Relaxed structures from a DFT study of N on O's site in amorphous In-Zn oxide (In:Zn = 5:1)

They can include metastable forms and reference structures, such as a clean host or a free molecule. Learned potentials proposed many of the starting structures, and made any amorphous part.

A periodic cell (In60O102Zn12), relaxed in r2SCAN:
174
Lattice="13.3101 0 0 0 13.3101 0 0 0 13.3101" pbc="T T T"
O 4.387 7.222 0.001
O 1.941 4.696 0.066
In 2.566 8.682 0.246
O 12.086 12.68 0.158
In 12.744 10.528 0.404
O 6.676 0.33 0.48
In 5.662 2.217 0.532
In 9.887 2.476 0.524
O 2.872 12.561 0.456
O 3.575 2.129 0.726
O 0.405 1.9 0.811
In 7.957 5.09 0.764
Zn 11.164 6.74 0.765
In 5.762 8.645 0.842
O 7.967 8.77 0.773
O 9.655 11.996 0.947
In 0.032 3.904 1.122
In 3.631 5.564 1.181
O 7.712 3.073 1.31
O 1.146 9.958 1.405
In 2.097 0.923 1.483
O 3.993 9.525 1.605
In 9.498 10.076 1.652
O 9.506 6.055 1.815
O 11.281 3.441 1.938
In 8.036 13.026 1.874
O 6.664 6.139 1.992
O 2.513 7.267 1.998
In 2.973 11.268 2.081
In 11.342 12.812 2.108
O 9.858 1.065 2.158
O 11.849 10.793 2.389
O 12.026 6.76 2.58
O 7.741 11.112 2.617
O 5.42 1.932 2.729
In 8.063 7.588 2.719
O 1.278 12.497 2.682
O 0.924 4.712 2.833
O 6.07 8.603 2.983
O 4.18 4.918 3.053
In 0.793 6.804 3.084
O 9.718 8.737 3.158
In 10.739 5.023 3.256
O 2.074 1.922 3.437
In 7.488 2.722 3.357
O 4.526 11.891 3.441
In 0.343 10.431 3.466
In 3.791 8.349 3.629
O 7.543 0.677 3.74
In 3.919 3.011 3.72
O 12.163 0.445 3.78
In 10.889 2.12 3.813
In 6.028 5.639 3.902
O 2.391 10.04 3.88
In 6.308 10.529 3.973
In 5.398 0.313 4.127
O 9.277 3.523 4.146
In 11.264 8.017 4.313
O 13.283 8.506 4.318
In 0.844 0.135 4.473
In 0.825 3.434 4.471
O 12.098 3.772 4.598
O 6.268 3.753 4.675
O 7.674 6.805 4.668
O 2.179 6.888 4.721
O 4.841 6.92 5.02
O 9.713 11.766 5.001
O 10.707 6.078 5.062
O 4.737 9.626 5.227
O 13.159 11.582 5.257
In 3.368 11.183 5.422
O 6.374 12.282 5.421
O 10.137 1.145 5.549
O 4.59 1.75 5.479
O 2.685 3.754 5.491
O 2.572 13.059 5.524
In 8.315 13.276 5.636
Zn 6.278 8.028 5.787
O 7.261 9.729 5.843
In 11.392 12.657 5.822
O 0.569 1.806 5.887
O 10.112 8.501 6.013
In 3.5 5.625 6.058
Zn 9.268 2.986 6.177
In 1.467 8.12 6.195
Zn 11.788 4.954 6.319
In 8.976 6.578 6.32
In 2.66 1.656 6.404
In 9.213 10.331 6.416
O 7.729 1.773 6.683
In 5.969 2.912 6.651
O 1.95 10.103 6.683
Zn 13.255 10.471 7.007
O 8.214 4.645 7.103
O 10.911 3.393 7.217
O 5.065 4.688 7.207
O 12.972 8.329 7.192
In 6.241 11.029 7.194
Zn 12.362 1.966 7.347
O 2.787 6.952 7.439
O 7.185 7.312 7.439
O 13.245 5.233 7.548
O 11.32 10.763 7.464
O 4.325 11.797 7.49
O 8.187 12.002 7.462
O 11.962 0.113 7.659
O 10.488 6.475 7.917
In 10.976 8.602 8.009
O 3.004 1.158 8.318
In 6.534 5.55 8.479
O 9.079 9.472 8.468
In 2.594 10.793 8.549
Zn 7.74 1.365 8.638
O 5.779 1.749 8.615
In 9.72 4.594 8.652
In 13.276 6.883 8.793
O 0.179 2.329 8.922
In 4.601 0.004 9.009
O 0.496 10.934 8.986
Zn 12.909 4.08 9.117
In 7.326 8.431 9.236
O 4.019 9.481 9.235
O 6.619 10.406 9.243
In 12.004 12.039 9.233
In 3.523 7.477 9.341
O 1.505 8.059 9.487
In 8.582 11.385 9.543
O 8.646 2.861 9.612
O 5.654 7.149 9.796
O 8.602 0.191 9.877
In 1.805 1.66 9.885
O 8.325 5.667 9.853
O 12.049 8.425 9.908
O 11.112 3.796 9.999
O 3.124 12.138 10.074
Zn 5.056 2.693 10.227
O 5.815 4.451 10.151
O 13.165 5.511 10.477
O 10.6 10.974 10.499
In 10.217 1.834 10.591
O 5.684 12.621 10.654
O 11.566 0.227 10.759
O 3.258 2.746 10.806
In 0.681 9.357 10.771
In 4.842 10.607 10.827
O 3.132 6.133 10.915
O 8.528 8.597 11.02
In 7.626 3.935 11.139
In 10.619 8.876 11.34
O 1.263 0.556 11.512
Zn 8.617 6.714 11.507
In 7.267 0.213 11.739
In 5.097 5.922 11.655
O 6.416 2.232 11.753
In 11.324 4.841 11.769
O 0.166 11.021 11.83
O 8.29 11.565 11.755
In 1.247 6.049 11.916
O 2.88 10.019 11.871
In 2.102 11.995 11.936
O 10.466 6.823 12.177
In 10.271 12.317 12.195
O 7.127 5.822 12.332
O 5.863 9.658 12.328
O 9.304 0.987 12.393
In 12.819 1.031 12.405
O 11.533 2.656 12.385
Zn 7.747 9.835 12.369
O 0.878 8.006 12.476
Zn 3.143 3.316 12.591
O 9.281 4.13 12.56
O 4.833 4.341 13.182
O 12.573 5.461 13.307
O 10.928 9.558 13.28
